First-principles data

NbPTe3Se (P1)
functional: r²SCAN+rVV10
ΔH_f: -0.37 eV per atom

Pd7Mn13As (Imm2)
functional: r²SCAN
V/N: 14.8 Å^3/atom

CaB2C2 (I4/mcm)
functional: r²SCAN+rVV10
ΔH_f: -0.44 eV per atom

Mn2La3N5 (Immm)
functional: r²SCAN
magnetic polarization (J = μ_0M) from r2SCAN: 0.00 T

GeMoSe5 (P-1)
functional: r²SCAN+rVV10
ΔH_f: -0.41 eV per atom

ordered YIn0.25Al0.75 (P4/mmm)
functional: HSE06
calculated bandgap: 0.00 eV

SnSc2O4 (Immm)
functional: r²SCAN+rVV10
calculated bandgap: 1.56 eV

Os5Re2MoC2 (P-6m2)
functional: the RPA on the bulk modulus (on r²SCAN's orbitals)
RPA bulk modulus: 399 GPa